According to LDA, the (010) surface of YNiC2 (Amm2) (6.7 Å film) has a density of states within about 0.2 eV of the Fermi level of 0.533 states/eV per atom. According to PBE, Hf_{Ta} (next to 2 As and 4 P) in Ta2AsP (Imm2) (25% Hf doping) (remark: doubtful) has a density of states within about 0.4 eV of the Fermi level of 0.411 states/eV per atom.